Computed values

monoclinic In2GeSiO7 (Cm, monoclinic), +0.8% equibiaxial strain in (100) | PBEsol | longest distance from Ge to its first shell of neighbours 1.766 Å | strain normal to the (100) plane -0.870 %
monoclinic Ge2SSe3 (C2, monoclinic), -1.6% axial strain in the [001] direction | PBE | longest distance from Ge to its first shell of neighbours 2.400 Å | mean transverse strain 0.263 %
orthorhombic Sn2Si3Ge5 (Imm2, orthorhombic), +1% equibiaxial strain in (001) | PBE | longest distance from Ge to its first shell of neighbours 2.688 Å | strain normal to the (001) plane -0.747 %
Sn3GeO4 (C2/m), -1.5% uniaxial strain along [001] | rev-vdW-DF2 | longest distance from Ge to its first shell of neighbours 1.975 Å | mean transverse strain 0.144 %
monoclinic GeSi7 (Pm, monoclinic), -2.4% axial strain in the [001] direction | r2SCAN | longest distance from Ge to its first shell of neighbours 2.405 Å | mean transverse strain 0.446 %
monoclinic TiMoGeSi3 (C2, monoclinic), -2.25% equibiaxial strain in (001) | PBEsol | longest distance from Ge to its first shell of neighbours 2.717 Å | strain normal to the (001) plane 1.333 %
monoclinic Ge3Si3N8 (Pm, monoclinic), -1% axial strain in the [001] direction | PBEsol | longest distance from Ge to its first shell of neighbours 1.874 Å | mean transverse strain 0.292 %
TiPtSiGe (Pmn21) | r2SCAN | longest distance from Ge to its first shell of neighbours 2.684 Å